Calculated properties

Mg2Zn5O7 (space group R3m), neutral Zn vacancy (site 3 of 5), 42-atom cell, from the pure elements by PET-OMat-S (machine-learned potential) => energy of formation 5.25 eV
ordered Mg0.5Zn0.5O (space group C2/m), (010) surface, film thickness 4.6 Å by DFT-LDA => E_vac − E_VBM 4.82 eV